Calculated properties

NiGe in #194; r2SCAN; wavelength at the reflectance minimum: 630 nm; reflectance at the dip minimum: 55 %
C12H23NO6 in #1; r²SCAN+rVV10; effective mass of electrons along the crystallographic a axis: 12 m₀
BaIr2P2 in C2/c; r2SCAN; per-atom electron population of the occupied Ba(5p) states: 6.0; occupied Ba 5p band centre relative to EF: -13.56 eV; per-atom electron population of the occupied Ir(5d) states: 8.0; occupied Ir 5d band centre relative to EF: -3.61 eV; per-atom electron population of the occupied P(3p) states: 3.7; occupied P 3p band centre relative to EF: -4.98 eV
CsInGa2Cl8 in #147; HSE06; computed Eg^dir: 4.48 eV; bandgap calculated with spin–orbit coupling (SOC): 4.47 eV
Sc2VAl3 in R-3m; r2SCAN; enthalpy of formation: -0.47 eV atom⁻¹
La2NiSn3 in Cm; r2SCAN; imaginary part of the interband dielectric function at 3 eV: 15; imaginary part of the interband dielectric function at 5 eV: 7.6
BaAuGa2Ge in #119; r2SCAN; imaginary part of the interband dielectric function at 3 eV: 14; imaginary part of the interband dielectric function at 5 eV: 6.9
Rb3Ni2PaO6 in #12; r²SCAN+U; mean atomic volume: 14.9 Å³/atom
NiZrSnS3 in P21/m; HSE06; computed Eg^dir: 0.81 eV; bandgap calculated with spin–orbit coupling (SOC): 0.76 eV; computed SOC-corrected minimum direct gap: 0.81 eV
Ba2Ir5B4 in Fmmm; r2SCAN; average Bader volume per Ba atom: 21.1 Å³; average Bader volume per Ir atom: 18.4 Å³; average Bader volume per B atom: 8.2 Å³
ThFe2SiC in #63; r2SCAN; main component Vzz of the EFG tensor at Si: -0.82 ×10²¹ V/m²; electric field gradient asymmetry η at the silicon nucleus: 0.17; main component Vzz of the EFG tensor at C: -1.39 ×10²¹ V/m²; electric field gradient asymmetry η at the carbon nucleus: 0.31
CaAcTcN4 in #11; r2SCAN; energy separation between the two highest valence bands: 0.26 eV
LaAg2Al3 in #191; r2SCAN; bulk modulus: 90 GPa
CsCaHCl2 in #123; r²SCAN+rVV10; magnitude of the Ca quadrupole coupling constant: 3.25 MHz; Ca NQR frequency ν_NQR (highest line): 0.697 MHz; main component Vzz of the EFG tensor at H: 0.50 ×10²¹ V/m²; electric field gradient asymmetry η at the hydrogen nucleus: 0.00; magnitude of the H quadrupole coupling constant: 0.035 MHz; H NQR frequency ν_NQR (highest line): 0.026 MHz
Cs4KCuO2S in #123; r²SCAN+rVV10; mean atomic volume: 32.7 Å³/atom
Nb4GaSiC2 in #187; r2SCAN; DOS at EF: 0.32 per eV per atom